Simulation summary

Q: What does DFT (LDA) give for a neutral native rubidium interstitial in Rb2MnI6 (Fm-3m) (36 atoms per supercell)?
A: The net spin moment of the cell is 13 μB and the largest spin moment on one atom is 3.515 μB.

Task: estimate the DFT-HSE06 result for a (110)-oriented film of TiRuRhZn (thickness ~8 Å, Pd replacing the outermost Rh atoms).
Answer: work function 4.37 eV

Task: estimate the DFT-HSE06 result for a (11-20)-oriented La2FeSnO6 surface (R-3) (8.7 Å thick film) (remark: not the ground state).
Answer: largest spin moment on one atom 4.154 μB

Task: estimate the DFT-PBEsol result for a neutral chromium vacancy in Li2CrF6 (P42/mnm) (36-atom cell, μ_i = μ_i(pure element)) (remark: doubtful: the cell, or its vacuum, may be too small for this result).
Answer: formation energy 14.16 eV

Task: estimate the DFT-PBEsol result for nitrogen substituting for oxygen (site 8 of 8) in Al2TaNbO8 (Cm) (N doping level: 4.17%).
Answer: net spin moment of the cell 1 μB and largest spin moment on one atom 0.518 μB

Task: estimate the MGGAC result for the (100) surface of ZrIrPtZn (I-4m2) (4.1 Å film).
Answer: density of states within about 0.2 eV of the Fermi level 0.514 states/eV per atom

Task: estimate the DFT-HSE06 result for Ni5Pt3Pd6Al2 (C2) (remark: doubtful: it includes the strain energy of another functional's geometry).
Answer: energy of mixing from Pt4Pd3Al and Ni4Pd3Al in the I4/mmm structure -94.75 meV/atom

Q: What does N12 give for sulfur substituting for chlorine in CsMgTlCl6 (P312) (site fraction 1/18)?
A: The calculated widest gap near the Fermi level is 3.081 eV and the calculated gap between filled and empty levels is 0.473 eV.

Q: What does DFT-r2SCAN give for a (010)-oriented Ti5Nb surface (Amm2) (6.5 Å thick film)?
A: The mean distance to the nearest neighbour is 2.690 Å, the distance between the film's outermost nuclei is 4.757 Å and the shortest distance between two atoms is 2.648 Å.

Task: estimate the optB88-vdW result for the (001) surface of SrPt4Ga2 (P42/mnm) (8.0 Å film).
Answer: work function 4.02 eV

Q: What does MACE-MPA-0 (machine-learned potential) give for HfMnIrRh (F-43m)?
A: The bulk modulus is 207 GPa.

Task: estimate the DFT-HSE06 result for the (10-10) surface of IrAl6Si2 (P-62m) (11.5 Å film).
Answer: density of states within about 0.2 eV of the Fermi level 0.186 states/eV per atom

Q: What does DFT-HSE06 give for a neutral selenium vacancy (site 4 of 8) in Nb2WMoSe8 (P3m1) (36 atoms per supercell)?
A: The density of states within about 0.4 eV of the Fermi level is 0.344 states/eV per atom.

Task: estimate the r²SCAN+rVV10 result for Ta5Al3 (Cmmm).
Answer: density of states within about 0.4 eV of the Fermi level 0.554 states/eV per atom

Task: estimate the mBEEF result for a (100)-oriented film of LaZnAs2 (~8 Å thick, indexed on the ordered crystal's axes, outermost Zn replaced by Ag).
Answer: density of states within about 0.2 eV of the Fermi level 0.510 states/eV per atom

Q: What does DFT-r2SCAN give for cadmium substituting for nickel in FePt2Ni (P4/mmm) (Cd doping level: 25%)?
A: The density of states within about 0.4 eV of the Fermi level is 0.638 states/eV per atom, the spin polarisation near the Fermi level is -57.70 %, the net spin moment of the cell is 19.41 μB and the largest spin moment on one atom is 3.491 μB.